Calculated properties

Cu3As (P6_322)
functional: PBEsol
electronic DOS in a window of about ±0.2 eV centered on the Fermi energy: 0.424 states/eV per atom

YRh4P3 (P4/mmm)
functional: PBEsol
electronic DOS in a window of about ±0.2 eV centered on the Fermi energy: 0.433 states/eV per atom
VRH shear modulus G: 90.58 GPa
VRH-averaged elastic modulus E: 236.8 GPa
stiffness matrix element C11: 306.7 GPa
stiffness matrix element C12: 161.4 GPa
stiffness matrix element C13: 139.8 GPa

TaTiSi4 (C2/m), using the ZrTiSi4 cell parameters
functional: HISS
electronic DOS in a window of about ±0.2 eV centered on the Fermi energy: 0.296 states/eV per atom

RuSeF (P3m1)
functional: r2SCAN+rVV10
electronic DOS in a window of about ±0.2 eV centered on the Fermi energy: 0.517 states/eV per atom
average vF: 2.374 10⁵ m/s
spin polarization around the Fermi energy: -99.95 %
largest on-site spin moment: 0.928 μB

ZrRuFeSn (F-43m), +2.4% uniaxial strain along [110]
functional: LDA
electronic DOS in a window of about ±0.2 eV centered on the Fermi energy: 0.174 states/eV per atom
average vF: 2.150 10⁵ m/s
total energy per atom referenced to zero strain: 7.054 meV/atom
uniaxial stress (tension positive): 6.160 GPa

LaSc2InN4 (P4/mmm)
functional: HSE06
electronic DOS in a window of about ±0.2 eV centered on the Fermi energy: 0.048 states/eV per atom

YNiGa2Al4 (P4/mmm)
functional: PBEsol
electronic DOS in a window of about ±0.2 eV centered on the Fermi energy: 0.190 states/eV per atom
VRH shear modulus G: 61.52 GPa
VRH-averaged elastic modulus E: 153.0 GPa
stiffness matrix element C11: 183.4 GPa
stiffness matrix element C12: 43.58 GPa
stiffness matrix element C13: 72.20 GPa

CeNi2B2C (I4/mmm)
functional: LDA
electronic DOS in a window of about ±0.2 eV centered on the Fermi energy: 0.940 states/eV per atom